Computed values

[r2SCAN meta-GGA] Sc6AlSn (P4/mmm), applied [001]–[100] shear of +1.5%: density of states N(E) averaged over approximately EF ± 0.2 eV = 1.698 states/eV per atom, strain energy = 0.842 meV/atom, shear stress σs = 0.777 GPa
[vdW-DF-C09] Hg2CaGe (Fm-3m): E_form = -0.47 eV atom⁻¹
[DFT-LDA] scheelite-type CaMoO4 (I4_1/a) (remark: doubtful): reciprocal of the direction-averaged inverse hole effective mass = 1.957 m0
[DFT (PBEsol)] Fe5Pt3 (I-4m2): V/N = 12.9 Å³/atom
[DFT-LDA] NbPtS2TeSe (P1): density of states N(E) averaged over approximately EF ± 0.4 eV = 0.520 states/eV per atom
[HSE06 hybrid DFT] Ti3Ni3Si2Ge (P-6): calculated bandgap = 0.00 eV
[r2SCAN meta-GGA] AgHgInTe3 (Cm): E_form = -0.31 eV atom⁻¹
[SCAN] Ta2S5 (Cmmm): density of states N(E) averaged over approximately EF ± 0.2 eV = 0.511 states/eV per atom
[r2SCAN meta-GGA] BaMgAgGa (R3m), +2.4% [0001] uniaxial strain: mean transverse strain ε_trans = -0.321 %
[r²SCAN+rVV10] Ge6NbTe8 (R-3): density of states N(E) averaged over approximately EF ± 0.4 eV = 0.460 states/eV per atom
[DFT (PBEsol)] Fe7Ni (Pmmm), (100)-plane biaxial strain: +2%, cell clamped out of plane: density of states N(E) averaged over approximately EF ± 0.2 eV = 1.057 states/eV per atom, degree of spin polarisation around EF = -22.29 %, maximum local spin moment = 2.635 μ_B, avg. in-plane stress (+ = tension) = 7.135 GPa
[optPBE-vdW] La3InN2 (P6_3/mmc), lattice parameters set to Y3InN2 values: density of states N(E) averaged over approximately EF ± 0.4 eV = 0.660 states/eV per atom
[DFT (PBEsol)] Co2Ru4Ni6Cu3 (C2/m), -1.5% [010] uniaxial strain: density of states N(E) averaged over approximately EF ± 0.4 eV = 1.196 states/eV per atom, degree of spin polarisation around EF = -13.14 %, maximum local spin moment = 0.971 μ_B, strain energy = 2.454 meV/atom, uniaxial stress σ (positive in tension) = -4.724 GPa
[PBEsol+DMFT] Fe5Ga2Si (I4/mmm), +0.75% biaxial strain in the (001) plane: largest screened d-shell local moment in the paramagnetic phase = 2.128 μ_B, largest instantaneous d-shell magnetic moment = 2.469 μ_B
[SevenNet-l3i5+D3(BJ) (machine-learned potential)] COS (R3m): E_form = -0.53 eV atom⁻¹
[DSH] KYO2 (P63/mmc), at 10 GPa: calculated direct gap Eg,dir = 7.638 eV
[HSE06 hybrid DFT] Cd5Hg2Se7 (R3m): calculated direct gap Eg,dir = 0.802 eV
[r2SCAN meta-GGA] Zr8C4O (P-4m2), +1% biaxial strain in the (001) plane: density of states N(E) averaged over approximately EF ± 0.4 eV = 0.491 states/eV per atom, strain energy = 3.625 meV/atom, avg. in-plane stress (+ = tension) = 3.660 GPa
[r2SCAN meta-GGA] GdScSi (I4/mmm): net spin moment = 2.69 μB/atom
[LDA+U] ordered BaCd0.5Zn0.5OS (P3m1): calculated bandgap = 2.26 eV
[HSE06 hybrid DFT] RuGa2 (Fddd): V/N = 14.0 Å³/atom
[r²SCAN+D3(BJ)] ZrSe3 (P2_1/m), (001) biaxial strain, ε = +3%: median ħω of optical transitions = 4.399 eV, strain energy = 15.57 meV/atom, avg. in-plane stress (+ = tension) = 3.351 GPa
[HSE06 hybrid DFT] RaCr2Bi2 (I4/mmm): density of states N(E) averaged over approximately EF ± 0.2 eV = 0.329 states/eV per atom, maximum local spin moment = 4.006 μ_B
[rVV10] C6Cl2As2S4 (P2_1/c): E_form = 0.07 eV atom⁻¹